With DFT (r2SCAN), we obtain for tetragonal Y2Zr (I4/mmm) an ωp of 2.14 eV, a r.m.s. Fermi speed of 2.32 ×10⁵ m/s, a ρ·λ of 26.9 ×10⁻¹⁶ Ω m², a smallest intraband plasma frequency of 2.06 eV, a largest intraband plasma frequency of 2.18 eV and a product of resistivity and electron mean free path along the most favourable axis of 26.0 ×10⁻¹⁶ Ω m².
Calculations on tetragonal Zr2FeCu (P4/mmm) with DFT (r2SCAN) yield an ωp of 4.10 eV, a r.m.s. Fermi speed of 3.69 ×10⁵ m/s, a ρ·λ of 11.4 ×10⁻¹⁶ Ω m², a smallest intraband plasma frequency of 3.19 eV, a largest intraband plasma frequency of 4.49 eV and a product of resistivity and electron mean free path along the most favourable axis of 9.58 ×10⁻¹⁶ Ω m².
With DFT (r2SCAN), we obtain for SrAu5Sn2 (Immm) an ωp of 4.96 eV, a r.m.s. Fermi speed of 7.98 ×10⁵ m/s, a ρ·λ of 16.5 ×10⁻¹⁶ Ω m², a smallest intraband plasma frequency of 4.92 eV, a largest intraband plasma frequency of 5.03 eV and a product of resistivity and electron mean free path along the most favourable axis of 15.6 ×10⁻¹⁶ Ω m².
Calculations on Hg2NbBr5 (I4mm) with r2SCAN+rVV10 yield an ωp of 2.18 eV, a r.m.s. Fermi speed of 5.02 ×10⁵ m/s, a ρ·λ of 71.8 ×10⁻¹⁶ Ω m², a smallest intraband plasma frequency of 1.13 eV, a largest intraband plasma frequency of 3.43 eV and a product of resistivity and electron mean free path along the most favourable axis of 45.3 ×10⁻¹⁶ Ω m².
Calculations on tetragonal Ta2VAu2 (I4/mmm) with DFT (r2SCAN) yield an ωp of 3.96 eV, a r.m.s. Fermi speed of 3.75 ×10⁵ m/s, a ρ·λ of 12.3 ×10⁻¹⁶ Ω m², a smallest intraband plasma frequency of 3.11 eV, a largest intraband plasma frequency of 4.33 eV and a product of resistivity and electron mean free path along the most favourable axis of 10.5 ×10⁻¹⁶ Ω m².
With DFT (r2SCAN), we obtain for monoclinic LaYMn2Si4 (Pm) an ωp of 2.20 eV, a r.m.s. Fermi speed of 2.80 ×10⁵ m/s, a ρ·λ of 30.4 ×10⁻¹⁶ Ω m², a smallest intraband plasma frequency of 1.89 eV, a largest intraband plasma frequency of 2.50 eV and a product of resistivity and electron mean free path along the most favourable axis of 25.3 ×10⁻¹⁶ Ω m².
With DFT (r2SCAN), we obtain for La3CuGa3Ge2 (P-62m) an ωp of 2.87 eV, a r.m.s. Fermi speed of 3.91 ×10⁵ m/s, a ρ·λ of 24.7 ×10⁻¹⁶ Ω m², a smallest intraband plasma frequency of 2.80 eV, a largest intraband plasma frequency of 2.91 eV and a product of resistivity and electron mean free path along the most favourable axis of 23.6 ×10⁻¹⁶ Ω m².
With DFT (r2SCAN), we obtain for monoclinic La4Pd5Cu2 (P2/m) an ωp of 2.84 eV, a r.m.s. Fermi speed of 3.66 ×10⁵ m/s, a ρ·λ of 24.5 ×10⁻¹⁶ Ω m², a smallest intraband plasma frequency of 2.73 eV, a largest intraband plasma frequency of 2.92 eV and a product of resistivity and electron mean free path along the most favourable axis of 22.0 ×10⁻¹⁶ Ω m².
With DFT (r2SCAN), we obtain for orthorhombic FeRh2B (Pnma) an ωp of 3.21 eV, a r.m.s. Fermi speed of 3.32 ×10⁵ m/s, a ρ·λ of 19.0 ×10⁻¹⁶ Ω m², a smallest intraband plasma frequency of 2.92 eV, a largest intraband plasma frequency of 3.52 eV and a product of resistivity and electron mean free path along the most favourable axis of 12.6 ×10⁻¹⁶ Ω m².
Calculations on CaMgAu2Zn2 (P-3m1) with DFT (r2SCAN) yield an ωp of 6.41 eV, a r.m.s. Fermi speed of 9.32 ×10⁵ m/s, a ρ·λ of 11.7 ×10⁻¹⁶ Ω m², a smallest intraband plasma frequency of 5.37 eV, a largest intraband plasma frequency of 6.87 eV and a product of resistivity and electron mean free path along the most favourable axis of 10.5 ×10⁻¹⁶ Ω m².
With DFT (r2SCAN), we obtain for monoclinic Ho2Mo2C3 (C2/m) an ωp of 2.93 eV, a r.m.s. Fermi speed of 4.87 ×10⁵ m/s, a ρ·λ of 29.8 ×10⁻¹⁶ Ω m², a smallest intraband plasma frequency of 2.32 eV, a largest intraband plasma frequency of 3.38 eV and a product of resistivity and electron mean free path along the most favourable axis of 23.2 ×10⁻¹⁶ Ω m².
With DFT (r2SCAN), we obtain for SrCaZn10 (Pmmm) an ωp of 5.70 eV, a r.m.s. Fermi speed of 8.25 ×10⁵ m/s, a ρ·λ of 13.3 ×10⁻¹⁶ Ω m², a smallest intraband plasma frequency of 5.11 eV, a largest intraband plasma frequency of 6.53 eV and a product of resistivity and electron mean free path along the most favourable axis of 11.2 ×10⁻¹⁶ Ω m².